First-principles data

Within HSE06 hybrid DFT, La4H3F9 (Cm, #8) is found to have a mean distance from F to its 9 nearest neighbours of 2.619 Å and a mean distance from H to its 9 nearest neighbours of 2.572 Å.